Task: estimate the r2SCAN result for the $\mathrm{As_{i}}$ defect in CuAu-I ordered In$_{0.5}$Ga$_{0.5}$As (In and Ga in alternate (001) planes (the real alloy is mostly random), charge +1, atom: As with 1 Ga at 2.33 Å and 2 As at 2.44 Å, part of the defect).
Answer: Bader charge of As (ground state) -0.20 e and change in the Bader charge of As (from the perfect crystal) 0.49 e

Task: estimate the r2SCAN result for $\mathrm{C_{As}}$–$\mathrm{Vac_{As}}$ in gallium arsenide (GaAs) (defect charge of 0).
Answer: Bader charge of As (one atom 5.4 Å from the defect's centre) -0.66 e, Bader charge of Ga (one atom 5.9 Å from the defect's centre) 0.66 e, Bader charge of As (one atom 5.9 Å from the defect's centre) -0.67 e and Bader charge of Ga (one atom 6.6 Å from the defect's centre) 0.66 e